DFT results

N on Si's site with added H near the interface of SiO2 on Si(001) (model 3), 3.9 Å into the Si from interface 1; HSE (remark: one site in one model; not checked against measurements); binding energy (positive if bound) relative to interstitial H 8.3 Å into the Si (Fermi level at the VBM of Si) 1.88 eV; binding energy (positive if bound) relative to interstitial H 8.3 Å into the Si (Fermi level at mid-gap of Si) 2.44 eV; binding energy (positive if bound) relative to interstitial H 8.3 Å into the Si (Fermi level at the CBM of Si) 1.82 eV